DFT results

solid AlBi(tBu)3(Et)3 (molecular crystal, space group P21/c, 4 formula units per primitive cell) was studied in rev-vdW-DF2 (remark: this method missed its lab check on differences between like compounds; this functional's sublimation energies depend on the pseudopotentials), where its static sublimation energy (no vibrations) equals 125.0 kJ/mol, its sublimation enthalpy at 298 K (estimated as the static energy minus 2RT) equals 120.1 kJ/mol, its energy to separate the crystal into unrelaxed molecules equals 127.4 kJ/mol and its energy change of a free molecule on relaxing from its shape in the crystal equals -2.4 kJ/mol. A N substitutional on O neighboring antisite Si on the Hf sublattice in zircon-type HfSiO4 (charge +3) was studied in r2SCAN, where its Bader charge of O (one atom 2.7 Å from the defect's centre) equals -1.55 e, its Bader charge of O (one atom 2.9 Å from the defect's centre) equals -1.59 e, its Bader charge of Si (one atom 3.1 Å from the defect's centre) equals 3.17 e, its Bader charge of Hf (one atom 3.1 Å from the defect's centre) equals 2.73 e, its Bader charge of O (one atom 3.3 Å from the defect's centre) equals -1.48 e and its Bader charge of O (mean over 2 atoms 3.7 Å from the defect's centre) equals -1.47 e.